Computed values

Q: What does r²SCAN give for ScTi4B6C2 (R-3m)?
A: The 300 K resistivity of 8-nm-wide square nanowires calculated with the r²SCAN functional is 30.8 μΩ·cm.

Task: estimate the r2SCAN+rVV10 result for the (111) surface plane of monoclinic SOF₂ (thionyl fluoride) (P2₁/c).
Answer: E_surf 0.14 J/m²

Task: estimate the r²SCAN result for tetragonal AgAuGa₂Te₄ (I4̄).
Answer: ε_elec from r2SCAN 12.65

Q: What does r²SCAN give for rhombohedral LiTi₄C₃ON (R3m)?
A: The volume per atom is 9.9 Å^3/atom.